Computed values

Task: estimate the r²SCAN result for a (11-20) slab of B1 Mg2 (space group No. 164) (thickness t = 9.4 Å).
Answer: WF 3.83 eV

Q: What does PBEsol+U give for In on the Sr site (In_{Sr}) in cubic SrTiO₃ (site fraction 1/8)?
A: The total spin magnetic moment of the cell is 0.998 Bohr magnetons and the highest spin moment of any atom is 0.440 Bohr magnetons.

Q: What does HSE give for a (110) slab of Ga1 In2 N5 Sc2 (space group No. 12) (thickness t = 12.1 Å)?
A: The EA is 3.12 eV.

Task: estimate the rev-vdW-DF2 result for a (010) slab of Ir1 P1 Te1 (space group No. 29) (thickness t = 18.2 Å) (remark: doubtful: it includes the strain energy of another functional's geometry).
Answer: surface energy 1.03 J/m^2

Task: estimate the r²SCAN+D3(BJ)-ATM+SOC result for a neutral Se monovacancy (V_{Se}) (site 4 of 4) in Hf3 S2 Se6 Zr1 (space group No. 1) (36-atom supercell, referenced to the pure elements) (remark: doubtful: it includes the strain energy of another functional's geometry).
Answer: formation enthalpy 3.50 eV

Task: estimate the PBEsol+DMFT result for a neutral Co antisite on the Al site (Co_{Al}) in Al1 Co2 Zr2 (space group No. 127) (30 atoms per supercell).
Answer: largest paramagnetic-state d-shell local moment at long times 0.699 Bohr magnetons and maximum instantaneous local moment of a d shell 1.580 Bohr magnetons

Task: estimate the PBEsol+DMFT result for Ga1 N1 Ti2 (space group No. 194).
Answer: largest paramagnetic-state d-shell local moment at long times 0.091 Bohr magnetons and maximum instantaneous local moment of a d shell 1.549 Bohr magnetons

Task: estimate the B3LYP result for Ag2 Cd1 Se4 Sn1 (space group No. 6) (remark: doubtful).
Answer: theoretical largest gap near EF 0.318 eV and theoretical energy gap between occupied and unoccupied states 0.318 eV

Q: What does r²SCAN give for Nb8 S1 Se3 (space group No. 107) (remark: doubtful: it includes the strain energy of another functional's geometry)?
A: The excess enthalpy over a mechanical mixture of P4/nmm Nb₂Se and P4/nmm Nb₂S is 2.451 meV atom⁻¹.

Task: estimate the GGA-PBEsol result for O4 Sn1 Zr1 (space group No. 119).
Answer: theoretical Eg 3.24 eV

Q: What does HSE give for Sn substituting for Si in β-MoSi2 (space group P6222) (1 in 18) (remark: doubtful: it includes the strain energy of another functional's geometry)?
A: The ΔE_sub is 2.19 eV.

Task: estimate the HSE result for the (100) surface of BaCaCdAs2 (space group Cmc21) (8.8 Å film).
Answer: theoretical Eg 1.21 eV